Calculated properties

## Nb$_5$B$_8$Cl$_2$ (Immm), wavelength: 633, thickness: 10
r²SCAN+rVV10 results
CIELAB chroma: 10
total solar absorptance of a smooth, flat surface: 40 %
luminous transmittance T$_{lum}$ at a film thickness of 10 nm: 34 %
photon-energy span of the hyperbolic band: 0.27 eV

## AcSiBr (P$\bar{3}$m1), wavelength: 633, thickness: 10
DFT-PBE results
CIELAB chroma: 11
total solar absorptance of a smooth, flat surface: 54 %
visible light transmittance of a film 10 nm thick: 54 %
photon-energy span of the hyperbolic band: 0.40 eV
difference in reflectivity between polarization directions at a wavelength of 633 nm: 10 points

## CdPtMg$_2$ (Fm$\bar{3}$m), wavelength: 633, thickness: 10
DFT-PBE results
CIELAB chroma: 7
total solar absorptance of a smooth, flat surface: 22 %
visible light transmittance of a film 10 nm thick: 28 %
photon-energy span of the hyperbolic band: 0.00 eV
difference in reflectivity between polarization directions at a wavelength of 633 nm: 0 points
⟨σ$_{abs}$⟩/V over the 400–700 nm band for a small sphere in H₂O: 18.3 μm² per μm³

## YPdGa (Pnma), wavelength: 633, thickness: 10
DFT-PBE results
CIELAB chroma: 9
total solar absorptance of a smooth, flat surface: 39 %
visible light transmittance of a film 10 nm thick: 38 %
photon-energy span of the hyperbolic band: 0.00 eV
difference in reflectivity between polarization directions at a wavelength of 633 nm: 4 points

## NbSnS$_2$ (R$\bar{3}$m), wavelength: 633, thickness: 10
DFT-PBE results
CIELAB chroma: 11
total solar absorptance of a smooth, flat surface: 38 %
luminous transmittance T$_{lum}$ at a film thickness of 10 nm: 44 %
photon-energy span of the hyperbolic band: 0.18 eV

## BeOsZr (Pnma), wavelength: 450, thickness: 10
DFT-PBEsol results
CIELAB chroma: 2
total solar absorptance of a smooth, flat surface: 40 %
visible light transmittance of a film 10 nm thick: 16 %
photon-energy span of the hyperbolic band: 0.00 eV
difference in reflectivity between polarization directions at a wavelength of 450 nm: 10 points

## Sn$_2$MgCa (P4/mmm), wavelength: 633, thickness: 10
DFT-PBEsol results
CIELAB chroma: 4
total solar absorptance of a smooth, flat surface: 26 %
visible light transmittance of a film 10 nm thick: 31 %
photon-energy span of the hyperbolic band: 0.00 eV
difference in reflectivity between polarization directions at a wavelength of 633 nm: 22 points

## Bi$_2$AgLa (P4/nmm), wavelength: 633, thickness: 10
DFT-r2SCAN results
CIELAB chroma: 1
total solar absorptance of a smooth, flat surface: 46 %
luminous transmittance T$_{lum}$ at a film thickness of 10 nm: 22 %
photon-energy span of the hyperbolic band: 0.65 eV

## SrYSn6 (P4/mmm), wavelength: 633, thickness: 10
DFT-PBE results
CIELAB chroma: 4
total solar absorptance of a smooth, flat surface: 22 %
luminous transmittance T$_{lum}$ at a film thickness of 10 nm: 21 %
photon-energy span of the hyperbolic band: 0.00 eV

## Fe$_2$USiC (Cmcm), wavelength: 450, thickness: 10
DFT-PBEsol results
CIELAB chroma: 8
total solar absorptance of a smooth, flat surface: 42 %
visible light transmittance of a film 10 nm thick: 22 %
photon-energy span of the hyperbolic band: 0.00 eV
difference in reflectivity between polarization directions at a wavelength of 450 nm: 12 points

## Pd$_2$LaSi$_2$ (I4/mmm), wavelength: 633, thickness: 10
DFT-PBEsol results
CIELAB chroma: 8
total solar absorptance of a smooth, flat surface: 42 %
visible light transmittance of a film 10 nm thick: 39 %
photon-energy span of the hyperbolic band: 0.00 eV
difference in reflectivity between polarization directions at a wavelength of 633 nm: 21 points

## PtGaAl (F-43m), wavelength: 633, thickness: 10
DFT-PBEsol results
CIELAB chroma: 46
total solar absorptance of a smooth, flat surface: 22 %
visible light transmittance of a film 10 nm thick: 58 %
photon-energy span of the hyperbolic band: 0.00 eV
difference in reflectivity between polarization directions at a wavelength of 633 nm: 0 points
⟨σ$_{abs}$⟩/V over the 400–700 nm band for a small sphere in H₂O: 34.6 μm² per μm³

## Ga$_3$Sr (Cmcm), wavelength: 633, thickness: 10
r²SCAN+rVV10 results
CIELAB chroma: 3
total solar absorptance of a smooth, flat surface: 42 %
visible light transmittance of a film 10 nm thick: 19 %
photon-energy span of the hyperbolic band: 0.58 eV
difference in reflectivity between polarization directions at a wavelength of 633 nm: 2 points

## In4SiP (P-3m1), wavelength: 532, thickness: 10
DFT-PBEsol results
CIELAB chroma: 3
total solar absorptance of a smooth, flat surface: 17 %
visible light transmittance of a film 10 nm thick: 22 %
photon-energy span of the hyperbolic band: 0.00 eV
difference in reflectivity between polarization directions at a wavelength of 532 nm: 8 points

## Sr2In5Al (P4/mmm), wavelength: 532, thickness: 10
DFT-PBEsol results
CIELAB chroma: 3
total solar absorptance of a smooth, flat surface: 18 %
visible light transmittance of a film 10 nm thick: 27 %
photon-energy span of the hyperbolic band: 0.00 eV
difference in reflectivity between polarization directions at a wavelength of 532 nm: 0 points

## Sn$_3$Ca (Pm$\bar{3}$m), wavelength: 633, thickness: 10
DFT-PBE results
CIELAB chroma: 5
total solar absorptance of a smooth, flat surface: 17 %
luminous transmittance T$_{lum}$ at a film thickness of 10 nm: 23 %
photon-energy span of the hyperbolic band: 0.00 eV

## ThPt2Al2 (I4/mmm), wavelength: 633, thickness: 10
DFT-PBE results
CIELAB chroma: 8
total solar absorptance of a smooth, flat surface: 38 %
visible light transmittance of a film 10 nm thick: 36 %
photon-energy span of the hyperbolic band: 0.00 eV
difference in reflectivity between polarization directions at a wavelength of 633 nm: 3 points

## Pt$_2$ReW (P4/mmm), wavelength: 633, thickness: 10
DFT-PBE results
CIELAB chroma: 1
total solar absorptance of a smooth, flat surface: 34 %
visible light transmittance of a film 10 nm thick: 13 %
photon-energy span of the hyperbolic band: 0.00 eV
difference in reflectivity between polarization directions at a wavelength of 633 nm: 7 points
⟨σ$_{abs}$⟩/V over the 400–700 nm band for a small sphere in H₂O: 9.2 μm² per μm³

## AlReNb$_2$ (Fm$\bar{3}$m), wavelength: 633, thickness: 10
DFT-PBEsol results
CIELAB chroma: 8
total solar absorptance of a smooth, flat surface: 41 %
visible light transmittance of a film 10 nm thick: 20 %
photon-energy span of the hyperbolic band: 0.00 eV
difference in reflectivity between polarization directions at a wavelength of 633 nm: 0 points
⟨σ$_{abs}$⟩/V over the 400–700 nm band for a small sphere in H₂O: 8.5 μm² per μm³

## InPdCa$_2$ (Fm$\bar{3}$m), wavelength: 633, thickness: 10
DFT-PBE results
CIELAB chroma: 11
total solar absorptance of a smooth, flat surface: 34 %
visible light transmittance of a film 10 nm thick: 52 %
photon-energy span of the hyperbolic band: 0.00 eV
difference in reflectivity between polarization directions at a wavelength of 633 nm: 0 points

## Ru$_3$ScC (Pm$\bar{3}$m), wavelength: 450, thickness: 10
DFT-PBEsol results
CIELAB chroma: 8
total solar absorptance of a smooth, flat surface: 47 %
visible light transmittance of a film 10 nm thick: 18 %
photon-energy span of the hyperbolic band: 0.00 eV
difference in reflectivity between polarization directions at a wavelength of 450 nm: 0 points

## ZrNb3Al2C2 (P3m1), wavelength: 450, thickness: 10
DFT-PBEsol results
CIELAB chroma: 1
total solar absorptance of a smooth, flat surface: 47 %
visible light transmittance of a film 10 nm thick: 25 %
photon-energy span of the hyperbolic band: 0.00 eV
difference in reflectivity between polarization directions at a wavelength of 450 nm: 2 points

## BaSbTe$_2$ (P4/mmm), wavelength: 532, thickness: 10
DFT-PBEsol results
CIELAB chroma: 11
total solar absorptance of a smooth, flat surface: 35 %
visible light transmittance of a film 10 nm thick: 37 %
photon-energy span of the hyperbolic band: 0.00 eV
difference in reflectivity between polarization directions at a wavelength of 532 nm: 8 points

## Ir$_2$Rh$_3$Ba$_2$B$_4$ (Fmmm), wavelength: 633, thickness: 10
DFT-r2SCAN results
CIELAB chroma: 5
total solar absorptance of a smooth, flat surface: 52 %
visible light transmittance of a film 10 nm thick: 29 %
photon-energy span of the hyperbolic band: 0.00 eV
difference in reflectivity between polarization directions at a wavelength of 633 nm: 8 points